amorphous indium gallium zinc oxide with an atomic ratio of In:Ga:Zn = 3:2:1, O atom (neighbours Ga at 1.85 Å (which has 4 O), Zn at 1.89 Å (4 O), In at 2.17 Å (6 O)), defect-free, quenched sample 6, 1 eV broadening, energy scale calibrated to ZnO's measured peak; r²SCAN with a full core hole (remark: not checked against measurements; a learned potential made the glass); O K-edge absorption cross section at the 1st of 2 peaks: 1.22 Mb; peak absorption cross section at the oxygen K edge (2nd peak out of 2): 0.52 Mb
non-crystalline In-Zn oxide of metal composition In:Zn = 5:1, O atom (neighbours In at 2.01 Å (which has 5 O), In at 2.02 Å (5 O), In at 2.11 Å (6 O)), defect-free, quenched sample 7, rearranged to a lower form, 1 eV broadening, energy scale calibrated to ZnO's measured peak; LAK with a full core hole on r²SCAN geometries (remark: not checked against measurements; a learned potential made the glass); O K-edge absorption cross section at the 1st of 4 peaks: 0.81 Mb; peak absorption cross section at the oxygen K edge (2nd peak out of 4): 0.89 Mb; absolute height of the 3rd of 4 oxygen K-edge absorption peaks: 0.64 Mb; O K-edge NEXAFS peak height (absolute cross section, 4th of 4 peaks): 0.34 Mb
amorphous In-Ga-Zn oxide (In:Ga:Zn = 2:1:3), O atom (neighbours Ga at 1.84 Å (which has 4 O), Zn at 2.01 Å (3 O), Zn at 2.07 Å (4 O), In at 2.23 Å (6 O); 2.29 Å from the defect) at an O vacancy (charge +2; the missing O was bonded to 1 Ga and 2 Zn; nearest metals Zn at 2.0 Å, Ga at 2.4 Å, Zn at 2.7 Å, Zn at 2.8 Å and Ga at 3.3 Å), 1 eV broadening, energy scale calibrated to ZnO's measured peak; r²SCAN with a full core hole (remark: not checked against measurements; a learned potential made the glass; includes a lasting rearrangement of the glass); O K-edge absorption cross section at the 1st of 2 peaks: 1.01 Mb; peak absorption cross section at the oxygen K edge (2nd peak out of 2): 1.08 Mb
non-crystalline In-Ga oxide of metal composition In:Ga = 1:5, O atom (neighbours Ga at 1.89 Å (which has 4 O), Ga at 1.92 Å (4 O), In at 2.25 Å (5 O), In at 2.53 Å (5 O); 2.51 Å from the defect) at an O vacancy (charge +2; the missing O was bonded to 1 In and 3 Ga; nearest metals In at 2.0 Å, Ga at 2.2 Å, Ga at 2.4 Å, Ga at 2.8 Å and Ga at 3.3 Å), 1 eV broadening, energy scale calibrated to ZnO's measured peak; r²SCAN with a full core hole (remark: not checked against measurements; a learned potential made the glass; includes a lasting rearrangement of the glass); O K-edge absorption cross section at the 1st of 3 peaks: 1.29 Mb; peak absorption cross section at the oxygen K edge (2nd peak out of 3): 0.77 Mb; absolute height of the 3rd of 3 oxygen K-edge absorption peaks: 0.70 Mb